{"compound": "LaRh6Si3Sb", "space_group": "P-6m2", "system": "neutral Rh vacancy (4-fold site), 33-atom cell, from the pure elements", "method": "HSE06", "remark": "doubtful: it includes the strain energy of another functional's geometry", "energy of formation [eV]": 1.58}